Calculated properties

* Ag₄Al₃ (101) in I4/mmm, no. 139, t_film = 8.5 Å: r2SCAN+D4 density of states within about 0.2 eV of the Fermi energy 0.331 states/eV per atom
* Ti₄CoBi₂ in C2/c, no. 15, neutral titanium monovacancy, calculated in a cell of 28 atoms: r²SCAN largest host-atom relaxation distance 0.134 Å
* MgAgP in F-43m, no. 216: PET-OMat-S (machine-learned potential) aggregate compressional wave velocity V_P 4.593 km s⁻¹, speed of sound (shear waves, polycrystal) 2.611 km s⁻¹, Debye temperature from elastic constants 322.6 K
* Ti₃Pt₂NiSi₃ (010) in Imm2, no. 44, t_film = 12.2 Å: HSE valence band maximum below the vacuum level 4.59 eV
* NaSrPb₃B₃N₆ in R-3m, no. 166: PET-OMAD-S (machine-learned potential) bulk modulus 81 GPa
* IrPTe (001) in P2₁/c, no. 14, t_film = 12.1 Å: vdW-DF-C09 valence band maximum below the vacuum level 4.72 eV
* Ge4TeSe3 in R-3m: rVV10 D_calc 5.108 g/cm3, mean nearest-neighbour (NN) spacing 2.636 Å, cell parameter a 7.845 Å, cell length c 23.97 Å, average bond length from Te to its 3 closest atoms 2.785 Å, average bond length from Se to its 3 closest atoms 2.619 Å
* Zn2V3O8 in C2/m: HISS (remark: doubtful) calculated largest gap near E_F 2.934 eV